Q: What does r2SCAN give for Cl-doped Σ3 (111)[1-10] symmetric tilt grain boundary in bcc Mo (substituting for Mo 1.3 Å from the boundary plane, one solute atom per 0.69 nm²) (remark: this method missed its lab check)?
A: The segregation energy from a substitutional site in bulk Mo (negative if bound) is -1.58 eV.